DFT results

| compound | symmetry | system | measured | method | remark | result |
|---|---|---|---|---|---|---|
| Rh3PtIn2Sb2 | #10 | - | - | DFT-r2SCAN | - | shear modulus G 48 GPa; Young's modulus (Y) 129 GPa |
| ordered PdSe0.5S0.5 | #40 | - | - | r²SCAN+rVV10 | - | magnetic moment 0.00 μB per atom |
| Ti2Zn3Si | #15 | - | - | DFT-r2SCAN | the magnetic order is undecided | magnetic moment 0.02 μB per atom |
| Cr2ZrSe5 | #12 | - | - | r²SCAN+rVV10 | the magnetic order is undecided | largest atomic magnetic moment 2.84 μB; saturation magnetisation μ_0M_s 0.00 T; ferromagnetic stabilization energy relative to the lowest competing magnetic order -15.7 meV per magnetic atom |
| Fe3IrCd | #51 | - | - | DFT-r2SCAN | - | theoretical density 11.07 g/cm³; E_hull (compound itself excluded from the hull) 89 meV per atom; energy of cohesion 4.48 eV/atom; total DOS at the Fermi energy 0.58 per eV per atom |
| Ni4Si3 | #63 | - | - | DFT-r2SCAN | - | magnetic moment 0.00 μB per atom |
| Au4MoTe4 | #29 | - | - | r²SCAN+rVV10 | - | formation energy from the elements -0.08 eV/atom |
| ordered Hg0.5Zn0.5F2 | #88 | - | - | DFT-HSE06 | - | calculated minimum direct band gap 4.18 eV; calculated SOC-corrected band gap 3.86 eV |
| Ca4O3 | #25 | - | - | DFT-r2SCAN | the magnetic order is undecided | magnetic moment 0.05 μB per atom |
| Pd2S | #114 | - | - | r²SCAN+rVV10 | - | volume 16.6 Å^3/atom |
| SrAu5Al2As | #160 | - | - | DFT-r2SCAN | - | magnetic moment 0.00 μB per atom |
| Mg3Ga2O4 | #11 | - | - | PET-MAD, harmonic, on a structure that the potential relaxed and DFT didn't | - | minimum optical mode frequency at Γ from a machine-learning force field (MLFF, imaginary modes negative) 8 cm-1; ML-potential frequency of the top Gamma-point phonon excluding the LO shift 720 cm-1; MLIP-predicted frequency of the softest cell-doubling mode (negative for an unstable mode) -5 cm-1; phonon ω_max (MLIP) 727 cm-1 |
| Bi2ZnTiO6 | Cm | - | - | r²SCAN+D4 | - | E_hull (compound itself excluded from the hull) 167 meV per atom |
| Fe5ZrO8 | #160 | - | - | DFT-r2SCAN | - | formation energy from the elements -1.93 eV/atom |
| bixbyite titanium sesquioxide | #206 | - | Ti2O3 (R-3c): density = 4.56 g/cm³ | r²SCANh | - | calculated minimum direct band gap 0.76 eV; theoretical density 4.39 g/cm³; E_hull (compound itself excluded from the hull) 9 meV per atom |
| Ga2ReN3 | #8 | - | - | DFT-r2SCAN | - | theoretical density 8.90 g/cm³; E_hull (compound itself excluded from the hull) 135 meV per atom; energy of cohesion 4.92 eV/atom; total DOS at the Fermi energy 0.22 per eV per atom |
| MoCrB2 | I41md | - | - | DFT-r2SCAN | - | theoretical density 7.48 g/cm³; energy of cohesion 5.82 eV/atom; total DOS at the Fermi energy 0.482 per eV per atom |
| Ca2CuIn | #59 | - | - | DFT-r2SCAN | - | theoretical density 4.09 g/cm³; E_hull (compound itself excluded from the hull) 48 meV per atom; energy of cohesion 2.94 eV/atom; total DOS at the Fermi energy 0.47 per eV per atom |
| CdGaAsO | #1 | - | - | r²SCAN+rVV10 | - | theoretical density 6.18 g/cm³; E_hull (compound itself excluded from the hull) 86 meV per atom; energy of cohesion 3.51 eV/atom; total DOS at the Fermi energy 0.01 per eV per atom |
| Ba2WPN5 | P21/m | - | - | DFT-r2SCAN | - | formation energy from the elements -1.00 eV/atom |
| rhodochrosite (manganese(II) carbonate) | - | - | - | r²SCAN+U | - | calculated minimum direct band gap 4.54 eV |
| Mg3SnP2Se2 | Pmc21 | - | - | PET-MAD, harmonic, on a structure that the potential relaxed and DFT didn't | - | minimum optical mode frequency at Γ from a machine-learning force field (MLFF, imaginary modes negative) 42 cm-1; ML-potential frequency of the top Gamma-point phonon excluding the LO shift 371 cm-1; MLIP-predicted frequency of the softest cell-doubling mode (negative for an unstable mode) 23 cm-1; most negative phonon frequency (MLIP, 0 if no imaginary modes) 0 cm-1; phonon ω_max (MLIP) 377 cm-1; MLIP-predicted mean phonon wavenumber 209 cm-1 |
| Mg3W7N12 | P-31m | start: HSE06 | - | G₀W₀@HSE06 with spin-orbit coupling | - | G₀W₀ margin of the topological class 0.04 eV; signed inversion gap at the G0W0 level (negative when bands are inverted) -0.04 eV |
| BaFeO2 | #152 | u: 4.9, double counting: following, bands: pbesol, kelvin: 600 | - | PBEsol+DMFT at 600 K with U = 4.9 eV, paramagnetic | - | charge gap of the paramagnetic DMFT solution 0.8 eV; largest long-lived local moment of the paramagnet along a single axis from dynamical mean-field theory 3.72 μB; max. local √⟨m_z²⟩ (DMFT) 3.76 μB |
| YPtAuCd | #216 | - | - | r²SCAN+rVV10 | - | volume 19.7 Å^3/atom |
| CsBiMn4Te3 | Amm2 | - | - | r²SCAN+rVV10 | - | largest atomic magnetic moment 4.20 μB; saturation magnetisation μ_0M_s 0.00 T; ferromagnetic stabilization energy relative to the lowest competing magnetic order -337 meV per magnetic atom |
| Sr4Sb2Te | #122 | - | - | G₀W₀@r²SCAN (with r²SCAN's spin-orbit coupling added) | - | calculated min. direct gap (G0W0, incl. SOC) 2.26 eV; calculated offset of the smallest direct gap above the band gap in G0W0 with SOC 0.05 eV |
| Nd2CuRuO6 | P21/c | - | - | DFT-r2SCAN | 4f moments left out | largest atomic magnetic moment 1.25 μB; saturation magnetisation μ_0M_s 0.29 T; ferromagnetic stabilization energy relative to the lowest competing magnetic order 27 meV per magnetic atom |
| SrCdGe | #62 | - | - | r²SCAN+rVV10 | - | theoretical density 5.99 g/cm³; E_hull (compound itself excluded from the hull) -39 meV per atom; energy of cohesion 3.02 eV/atom; total DOS at the Fermi energy 0.09 per eV per atom |
| lutetium nickelate perovskite | #14 | - | - | PBEsol+DMFT at 600 K | - | fraction of states at the poorer edge of the gap from a single magnetic species in dynamical mean-field theory 12 % |
| SmMn2Si2 | #139 | - | - | DFT-r2SCAN | 4f moments left out | largest atomic magnetic moment 3.35 μB; saturation magnetisation μ_0M_s 0.00 T; absolute spin polarisation at the Fermi level 0.00 %; ferromagnetic stabilization energy relative to the lowest competing magnetic order -69 meV per magnetic atom |
| cubic BAs | F-43m | - | - | the RPA on formation and cohesion (on r²SCAN's orbitals) | - | energy of formation from the elements within the RPA -0.16 eV/atom; RPA cohesive energy 4.37 eV/atom |